{"formula": "wurtzite-structure BeO with 4.17% of its cation sites occupied by Mg", "case": "stress-free, Be₄₆Mg₂O₄₈ SQS supercell, one configuration", "xc": "r²SCAN+rVV10", "remark": "not checked against measurements", "static permittivity perpendicular to c (at fixed strain)": 6.82, "static permittivity along c (at fixed strain)": 7.64, "optical permittivity perpendicular to c": 2.95, "optical permittivity along c": 3.00}
{"formula": "gaseous SbH3", "case": "name: antimony trihydride", "xc": "ωB97M-V without VV10//ωB97X-D3(BJ)", "remark": "not checked against measurements", "mean static electronic polarizability [Å³]": 6.85}